1. amorphous indium gallium zinc oxide with an atomic ratio of In:Ga:Zn = 1:1:2, O atom (bonded to 1 In and 2 Zn; 2.90 Å from the defect) at an O vacancy (charge 0; the missing O was bonded to 2 Ga and 1 Zn; nearest metals Ga at 1.5 Å, Ga at 1.7 Å, Zn at 2.0 Å, Zn at 3.5 Å and Ga at 3.6 Å): LAK on r²SCAN geometries (remark: such values missed their lab check; a learned potential made the glass) ¹⁷O quadrupole coupling constant (C_Q) 3.28 MHz
2. amorphous In-Zn oxide (In:Zn = 5:1), O atom (bonded to 2 In and 1 Zn; 3.74 Å from the defect) at an O vacancy (charge +2; the missing O was bonded to 3 In and 1 Zn; nearest metals In at 2.2 Å, In at 2.3 Å, Zn at 2.7 Å, In at 2.7 Å and In at 3.4 Å): r2SCAN (remark: such values missed their lab check; a learned potential made the glass) ¹⁷O quadrupole coupling constant (C_Q) 4.69 MHz, electric field gradient asymmetry parameter 0.23
3. a-InZnO (In:Zn = 2:1), O atom (bonded to 3 In and 2 Zn at 2.11 to 2.39 Å), quenched, defect-free, sample ID 4: LAK on r²SCAN geometries (remark: such values missed their lab check; a learned potential made the glass) ¹⁷O quadrupole coupling constant (C_Q) 1.80 MHz
4. a-InGaO (In:Ga = 1:5), O atom (bonded to 3 Ga; 3.82 Å from the defect) at interstitial H (charge +1; as a hydroxyl; nearest metals Ga at 2.3 Å, In at 2.4 Å, Ga at 2.5 Å, In at 2.7 Å and Ga at 2.8 Å): LAK on r²SCAN geometries (remark: such values missed their lab check; a learned potential made the glass) ¹⁷O quadrupole coupling constant (C_Q) 5.20 MHz
5. amorphous indium gallium zinc oxide with an atomic ratio of In:Ga:Zn = 2:3:1, O atom (bonded to 2 In and 1 Ga; 2.74 Å from the defect) at an O vacancy (charge +2; the missing O was bonded to 2 In and 2 Ga; nearest metals Ga at 2.2 Å, In at 2.4 Å, In at 2.5 Å, Ga at 3.0 Å and Ga at 3.3 Å): LAK on r²SCAN geometries (remark: such values missed their lab check; a learned potential made the glass) ¹⁷O quadrupole coupling constant (C_Q) 4.32 MHz
6. a-InGaO (In:Ga = 1:1), O atom (bonded to 2 In and 1 Ga; 3.70 Å from the defect) at an O vacancy holding one H (charge +1; as H on metal; the missing O was bonded to 1 In and 2 Ga; nearest metals Ga at 1.6 Å, In at 2.1 Å, Ga at 2.1 Å, In at 3.5 Å and Ga at 3.7 Å): LAK on r²SCAN geometries (remark: such values missed their lab check; a learned potential made the glass) ¹⁷O quadrupole coupling constant (C_Q) 3.95 MHz
7. amorphous indium gallium zinc oxide with an atomic ratio of In:Ga:Zn = 3:1:1, O atom (bonded to 2 In and 2 Zn; 3.57 Å from the defect) at interstitial H (charge -1; as a hydroxyl; nearest metals Ga at 2.4 Å, Zn at 2.5 Å, In at 2.6 Å, In at 2.8 Å and In at 2.9 Å): LAK on r²SCAN geometries (remark: such values missed their lab check; a learned potential made the glass; it may ionize in a larger cell; metals trap two of the electrons, and in HSE06 such forms are almost never as stable as charge +1; includes a lasting rearrangement of the glass) ¹⁷O quadrupole coupling constant (C_Q) -1.62 MHz
8. amorphous indium gallium zinc oxide with an atomic ratio of In:Ga:Zn = 5:1:6, O atom (bonded to 3 In and 1 Zn; 3.21 Å from the defect) at interstitial H (charge -1; as a hydroxyl; nearest metals Zn at 2.3 Å, In at 2.5 Å, Ga at 2.8 Å, In at 3.0 Å and Zn at 3.2 Å): HSE06 on r²SCAN geometries (remark: such values missed their lab check; a learned potential made the glass; it may ionize in a larger cell; metals trap two of the electrons, and in HSE06 such forms are almost never as stable as charge +1; includes a lasting rearrangement of the glass) ¹⁷O quadrupole coupling constant (C_Q) 2.51 MHz
9. amorphous In-Ga-Zn oxide (In:Ga:Zn = 1:1:4), O atom (bonded to 4 Zn; 3.33 Å from the defect) at an O vacancy (charge 0; the missing O was bonded to 4 Zn; nearest metals Zn at 1.6 Å, Zn at 1.7 Å, Zn at 1.8 Å, Zn at 1.8 Å and Ga at 3.5 Å): r2SCAN (remark: such values missed their lab check; a learned potential made the glass) ¹⁷O quadrupole coupling constant (C_Q) 1.78 MHz, electric field gradient asymmetry parameter 0.65
10. a-GaZnO (Ga:Zn = 1:1), O atom (bonded to 2 Ga and 1 Zn; 3.81 Å from the defect) at an O vacancy holding two H (charge +2; as one H on metal and a hydroxyl; the missing O was bonded to 1 Ga and 2 Zn; nearest metals Ga at 1.7 Å, Zn at 2.1 Å, Zn at 2.1 Å, Zn at 2.9 Å and Zn at 3.8 Å): r2SCAN (remark: such values missed their lab check; a learned potential made the glass) ¹⁷O quadrupole coupling constant (C_Q) 5.04 MHz, electric field gradient asymmetry parameter 0.65
11. amorphous indium gallium zinc oxide with an atomic ratio of In:Ga:Zn = 3:1:2, O atom (bonded to 4 In; 3.25 Å from the defect) at interstitial H (charge -1; as H on metal; nearest metals Zn at 1.7 Å, In at 1.8 Å, In at 2.8 Å, In at 2.8 Å and Ga at 3.4 Å): LAK on r²SCAN geometries (remark: such values missed their lab check; a learned potential made the glass; usually not the lowest form at this charge) ¹⁷O quadrupole coupling constant (C_Q) 1.39 MHz
12. amorphous indium gallium zinc oxide with an atomic ratio of In:Ga:Zn = 2:1:3, O atom (bonded to 2 In and 2 Zn at 1.97 to 2.28 Å), quenched, defect-free, sample ID 5: LAK on r²SCAN geometries (remark: such values missed their lab check; a learned potential made the glass) ¹⁷O quadrupole coupling constant (C_Q) -3.25 MHz
13. amorphous In-Ga-Zn oxide (In:Ga:Zn = 2:1:2), O atom (bonded to 2 In and 1 Ga; 3.07 Å from the defect) at interstitial H (charge -1; as H on metal; nearest metals In at 1.8 Å, In at 2.0 Å, Zn at 2.4 Å, Zn at 2.7 Å and In at 3.2 Å): r2SCAN (remark: such values missed their lab check; a learned potential made the glass; usually not the lowest form at this charge) ¹⁷O quadrupole coupling constant (C_Q) 4.17 MHz, electric field gradient asymmetry parameter 0.17
14. amorphous indium gallium zinc oxide with an atomic ratio of In:Ga:Zn = 3:2:1, O atom (bonded to 2 In and 1 Ga; 3.15 Å from the defect) at interstitial H (charge -1; as a hydroxyl; nearest metals Ga at 2.5 Å, Ga at 2.6 Å, Ga at 2.6 Å, In at 2.8 Å and In at 2.8 Å): LAK on r²SCAN geometries (remark: such values missed their lab check; a learned potential made the glass; it may ionize in a larger cell; metals trap two of the electrons, and in HSE06 such forms are almost never as stable as charge +1; includes a lasting rearrangement of the glass) ¹⁷O quadrupole coupling constant (C_Q) 4.60 MHz
15. non-crystalline Ga2O3, O atom (bonded to 3 Ga; 3.55 Å from the defect) at interstitial H (charge -1; as a hydroxyl; nearest metals Ga at 2.5 Å, Ga at 2.5 Å, Ga at 2.7 Å, Ga at 3.2 Å and Ga at 3.2 Å): HSE06 on r²SCAN geometries (remark: such values missed their lab check; a learned potential made the glass; metals trap two of the electrons) ¹⁷O quadrupole coupling constant (C_Q) 5.65 MHz
16. a-InGaO (In:Ga = 2:1), O atom (bonded to 1 In and 2 Ga; 1.98 Å from the defect) at interstitial H (charge -1; as a hydroxyl; nearest metals Ga at 2.5 Å, In at 2.5 Å, In at 2.9 Å, In at 2.9 Å and Ga at 2.9 Å): LAK on r²SCAN geometries (remark: such values missed their lab check; a learned potential made the glass; metals trap two of the electrons, and in HSE06 such forms are almost never as stable as charge +1; includes a lasting rearrangement of the glass) ¹⁷O quadrupole coupling constant (C_Q) 3.69 MHz
17. a-GaZnO (Ga:Zn = 5:1), O atom (bonded to 3 Ga; 3.08 Å from the defect) at interstitial H (charge -1; as H on metal; nearest metals Ga at 1.5 Å, Ga at 2.4 Å, Ga at 2.6 Å, Ga at 3.0 Å and Ga at 3.1 Å): r2SCAN (remark: such values missed their lab check; a learned potential made the glass; usually not the lowest form at this charge) ¹⁷O quadrupole coupling constant (C_Q) 5.47 MHz, electric field gradient asymmetry parameter 0.38
18. amorphous In-Ga-Zn oxide (In:Ga:Zn = 1:3:2), O atom (bonded to 1 In and 3 Zn; 2.86 Å from the defect) at an O vacancy holding one H (charge +1; as H on metal; the missing O was bonded to 1 Ga and 3 Zn; nearest metals Zn at 1.9 Å, Zn at 1.9 Å, Ga at 2.4 Å, Zn at 3.0 Å and Ga at 3.4 Å): LAK on r²SCAN geometries (remark: such values missed their lab check; a learned potential made the glass) ¹⁷O quadrupole coupling constant (C_Q) 2.92 MHz
19. a-InZnO (In:Zn = 1:2), O atom (bonded to 2 In and 2 Zn; 3.26 Å from the defect) at an O vacancy holding one H (charge -1; as H on metal; the missing O was bonded to 2 In and 2 Zn; nearest metals In at 1.9 Å, Zn at 2.1 Å, Zn at 2.1 Å, In at 2.2 Å and Zn at 3.5 Å): HSE06 on r²SCAN geometries (remark: such values missed their lab check; a learned potential made the glass; it may ionize in a larger cell; metals trap two of the electrons, and in HSE06 such forms are almost never as stable as charge +1) ¹⁷O quadrupole coupling constant (C_Q) 2.26 MHz
20. a-InZnO (In:Zn = 1:5), O atom (bonded to 4 Zn; 3.95 Å from the defect) at an O vacancy (charge +2; the missing O was bonded to 2 In and 2 Zn; nearest metals Zn at 2.3 Å, Zn at 2.4 Å, In at 2.4 Å, In at 2.7 Å and Zn at 2.9 Å): HSE06 on r²SCAN geometries (remark: such values missed their lab check; a learned potential made the glass) ¹⁷O quadrupole coupling constant (C_Q) -1.98 MHz
21. amorphous In-Ga-Zn oxide (In:Ga:Zn = 1:3:6), O atom (bonded to 1 In, 1 Ga and 2 Zn at 1.92 to 2.23 Å), defect-free, quenched sample 5: LAK on r²SCAN geometries (remark: such values missed their lab check; a learned potential made the glass) ¹⁷O quadrupole coupling constant (C_Q) 2.99 MHz
22. a-GaZnO (Ga:Zn = 2:1), O atom (bonded to 3 Ga; 2.28 Å from the defect) at an O vacancy (charge +2; the missing O was bonded to 2 Ga and 2 Zn; nearest metals Ga at 2.1 Å, Zn at 2.2 Å, Ga at 2.4 Å, Ga at 3.5 Å and Zn at 3.5 Å): HSE06 on r²SCAN geometries (remark: such values missed their lab check; a learned potential made the glass; includes a lasting rearrangement of the glass) ¹⁷O quadrupole coupling constant (C_Q) 4.38 MHz
23. non-crystalline InGaZnO4, O atom (bonded to 2 Ga and 1 Zn; 2.74 Å from the defect) at an O vacancy with one H 2.3 Å away (charge -1; as H on metal; the missing O was bonded to 1 In and 2 Ga; the metals nearest to the vacant site are Ga at 1.5 Å, Zn at 1.6 Å, Zn at 2.3 Å, Ga at 2.5 Å and Ga at 3.0 Å): LAK on r²SCAN geometries (remark: such values missed their lab check; a learned potential made the glass; metals trap two of the electrons, and in HSE06 such forms are almost never as stable as charge +1) ¹⁷O quadrupole coupling constant (C_Q) 3.82 MHz
24. a-GaZnO (Ga:Zn = 1:5), O atom (bonded to 2 Ga and 1 Zn; 2.97 Å from the defect) at an O vacancy (charge 0; the missing O was bonded to 2 Ga and 1 Zn; nearest metals Ga at 1.6 Å, Ga at 1.8 Å, Zn at 2.5 Å, Zn at 3.0 Å and Zn at 3.4 Å): LAK on r²SCAN geometries (remark: such values missed their lab check; a learned potential made the glass) ¹⁷O quadrupole coupling constant (C_Q) -3.32 MHz
25. amorphous In-Ga-Zn oxide (In:Ga:Zn = 4:1:1), O atom (bonded to 2 In and 1 Zn at 1.93 to 2.12 Å), defect-free, quenched sample 7: r²SCAN with semicore states (remark: such values missed their lab check; a learned potential made the glass) ¹⁷O quadrupole coupling constant (C_Q) 3.68 MHz
26. amorphous In-Ga-Zn oxide (In:Ga:Zn = 1:4:1), O atom (bonded to 1 In and 2 Ga; to 1 In and 3 Ga without the defect; 3.19 Å from the defect) at an O vacancy (charge 0; the missing O was bonded to 1 In, 1 Ga and 1 Zn; nearest metals Ga at 1.5 Å, In at 1.6 Å, Zn at 2.2 Å, Ga at 3.3 Å and Ga at 3.6 Å): r2SCAN (remark: such values missed their lab check; a learned potential made the glass) ¹⁷O quadrupole coupling constant (C_Q) 3.57 MHz, electric field gradient asymmetry parameter 0.42
27. amorphous In-Ga-Zn oxide (In:Ga:Zn = 10:1:1), O atom (bonded to 4 In; 2.57 Å from the defect) at an O vacancy holding two H (charge +2; as one H on metal and a hydroxyl; the missing O was bonded to 2 Ga and 1 Zn; nearest metals Ga at 1.8 Å, Zn at 1.9 Å, Ga at 2.8 Å, Ga at 3.2 Å and In at 3.5 Å): LAK on r²SCAN geometries (remark: such values missed their lab check; a learned potential made the glass) ¹⁷O quadrupole coupling constant (C_Q) 2.78 MHz
28. amorphous indium gallium zinc oxide with an atomic ratio of In:Ga:Zn = 2:1:1, O atom (bonded to 3 In and 1 Ga; 3.77 Å from the defect) at an O vacancy holding two H (charge 0; as two H on metals; the missing O was bonded to 1 In, 2 Ga and 1 Zn; nearest metals Ga at 1.7 Å, Zn at 1.8 Å, In at 2.2 Å, Ga at 3.1 Å and In at 3.7 Å): LAK on r²SCAN geometries (remark: such values missed their lab check; a learned potential made the glass) ¹⁷O quadrupole coupling constant (C_Q) 1.54 MHz
29. amorphous indium gallium zinc oxide with an atomic ratio of In:Ga:Zn = 1:2:1, O atom (bonded to 1 Ga and 3 Zn at 1.92 to 2.01 Å), quenched, defect-free, sample ID 5: LAK on r²SCAN geometries (remark: such values missed their lab check; a learned potential made the glass) ¹⁷O quadrupole coupling constant (C_Q) 2.24 MHz
30. amorphous In-Zn oxide (In:Zn = 1:3), O atom (bonded to 4 Zn at 1.96 to 2.08 Å), defect-free, quenched sample 6: r²SCAN with semicore states (remark: such values missed their lab check; a learned potential made the glass) ¹⁷O quadrupole coupling constant (C_Q) 1.92 MHz
31. a-GaZnO (Ga:Zn = 1:2), O atom (bonded to 1 Ga and 2 Zn at 1.83 to 1.94 Å), quenched, defect-free, sample ID 3: r²SCAN with semicore states (remark: such values missed their lab check; a learned potential made the glass) ¹⁷O quadrupole coupling constant (C_Q) 4.30 MHz
32. amorphous In2O3, O atom (bonded to 3 In; 3.05 Å from the defect) at an O vacancy holding one H (charge +1; as H on metal; the missing O was bonded to 4 In; nearest metals In at 2.0 Å, In at 2.1 Å, In at 2.2 Å, In at 2.9 Å and In at 3.5 Å): r2SCAN (remark: such values missed their lab check; a learned potential made the glass) ¹⁷O quadrupole coupling constant (C_Q) 5.07 MHz, electric field gradient asymmetry parameter 0.40